Calculated properties

[SCAN] ordered V5Sn1.5Si1.5 (space group P-62m), -1.2% biaxial strain in the (10-10) plane: density of states within about 0.4 eV of the Fermi level = 0.726 states/eV per atom
[PBEsol] ordered Ta0.5Nb0.5N (space group P-6), -1.6% biaxial strain in the (0001) plane: density of states within about 0.4 eV of the Fermi level = 0.126 states/eV per atom, energy relative to the unstrained cell = 12.29 meV/atom, mean in-plane stress, positive in tension = -10.85 GPa
[r2SCAN+rVV10] C2 Nb1 V1 (space group P-6): density of states within about 0.4 eV of the Fermi level = 0.434 states/eV per atom
[optB88-vdW] S1 Se1 Te6 Ti2 W2 (space group Pm), -0.75% biaxial strain in the (001) plane: density of states within about 0.4 eV of the Fermi level = 0.426 states/eV per atom, energy relative to the unstrained cell = 1.274 meV/atom, mean in-plane stress, positive in tension = -0.987 GPa
[PBEsol] Al1 Co6 Ir2 Ta3 (space group Cm), at 12 GPa: density of states within about 0.4 eV of the Fermi level = 1.057 states/eV per atom
[PBE] tetragonal pentamolybdenum trisilicide (space group I4/mcm), +1% biaxial strain in the (001) plane: density of states within about 0.4 eV of the Fermi level = 0.661 states/eV per atom, energy relative to the unstrained cell = 4.160 meV/atom, mean in-plane stress, positive in tension = 4.726 GPa
[LDA] TaW3S8 (space group Pmm2): density of states within about 0.4 eV of the Fermi level = 0.216 states/eV per atom
[PBE+rVV10L] GeSi2C2Sn (space group P3m1), +2.25% biaxial strain in the (0001) plane (remark: doubtful): density of states within about 0.4 eV of the Fermi level = 0.097 states/eV per atom